First-principles data

ScSnO2 (R-3m) by r2SCAN -> net magnetic moment μ 0.00 μB per atom
trigonal LaCdPSe (P-3m1, trigonal) by r2SCAN+rVV10 -> net magnetic moment μ 0.00 μB per atom
triclinic Te20O41 (P1, triclinic) by B3LYP -> net magnetic moment μ 0.00 μB per atom
L10 AgSbTe2 by r2SCAN+rVV10 -> net magnetic moment μ 0.00 μB per atom
Y2MgSe4 (Fd-3m) by r2SCAN -> net magnetic moment μ 0.00 μB per atom
tetragonal NbMnCo2 (P4/mmm, tetragonal) by r2SCAN -> net magnetic moment μ 1.51 μB per atom
trigonal Na6WO4(O2)2 (P31m, trigonal) by r2SCAN -> net magnetic moment μ 0.00 μB per atom
tetragonal CeSiO4 (I41/amd, tetragonal) by r2SCAN -> net magnetic moment μ 0.00 μB per atom
orthorhombic KRh2Sb2 (Pnma, orthorhombic) by r2SCAN+rVV10 -> net magnetic moment μ 0.00 μB per atom
InPaO3 (Pm-3m) by r2SCAN -> net magnetic moment μ 0.00 μB per atom
rhombohedral In5N4 (R-3m, rhombohedral) by r2SCAN+rVV10 (remark: the magnetic order is undecided) -> net magnetic moment μ 0.03 μB per atom
orthorhombic MgSe (Cmcm, orthorhombic) by r2SCAN -> net magnetic moment μ 0.00 μB per atom
tetragonal AgInGeS4 (I-4, tetragonal) by r2SCAN -> net magnetic moment μ 0.00 μB per atom
triclinic Hg3Sb4Te4F28 (P-1, triclinic) by r2SCAN+rVV10 -> net magnetic moment μ 0.00 μB per atom
orthorhombic ScHf3N4 (Cmmm, orthorhombic) by r2SCAN -> net magnetic moment μ 0.00 μB per atom
Cd15PdTe15 (Pc) by r2SCAN -> net magnetic moment μ 0.00 μB per atom
tetragonal Sc2AgZn (P4/mmm, tetragonal) by r2SCAN -> net magnetic moment μ 0.00 μB per atom
orthorhombic ScZrMnAl2Si (Cmc21, orthorhombic) by r2SCAN -> net magnetic moment μ 0.00 μB per atom
orthorhombic Y2S3 (Pnma, orthorhombic) by r2SCAN -> net magnetic moment μ 0.00 μB per atom
GaCl2F (P63/m) by optB86b-vdW -> net magnetic moment μ 0.00 μB per atom
monoclinic Nb2O5 (P21/c, monoclinic) by r2SCAN -> net magnetic moment μ 0.00 μB per atom
CuAl3TeS4 (C2) by r2SCAN -> net magnetic moment μ 0.00 μB per atom
Zn2AlAsSe2 (C222) by r2SCAN -> net magnetic moment μ 0.00 μB per atom
triclinic WMo2GaSi5 (P1, triclinic) by r2SCAN -> net magnetic moment μ 0.00 μB per atom
Tl2TiO5 (C2/c) by r2SCAN+rVV10 -> net magnetic moment μ 0.00 μB per atom
rhombohedral KIrO2 (R-3m, rhombohedral) by r2SCAN -> net magnetic moment μ 0.00 μB per atom
monoclinic Na6(BO4)(BO3) (Pc, monoclinic) by HSE06 -> net magnetic moment μ 0.00 μB per atom
half-Heusler LiZnAs (F-43m, cubic) by r2SCAN+rVV10 -> net magnetic moment μ 0.00 μB per atom
rhombohedral TaCu3Po3Se (R3m, rhombohedral) by r2SCAN -> net magnetic moment μ 0.00 μB per atom
monoclinic Mn2FeOs2Ir (C2/m, monoclinic) by r2SCAN -> net magnetic moment μ 0.01 μB per atom
rhombohedral MnRh2Ga2Al2 (R-3m, rhombohedral) by r2SCAN -> net magnetic moment μ 0.00 μB per atom
monoclinic Cu2ZnSiS4 (C2/m, monoclinic) by r2SCAN+rVV10 -> net magnetic moment μ 0.00 μB per atom